Simulation summary

Formula, Symmetry, Theory, Result
PbBe2S3, "P-3m1, trigonal", r2SCAN meta-GGA, formation energy -0.48 eV/atom
Zn2MnBa2Sb2O2, "I4/mmm, tetragonal", r2SCAN meta-GGA, net magnetic moment 0.55 μB/atom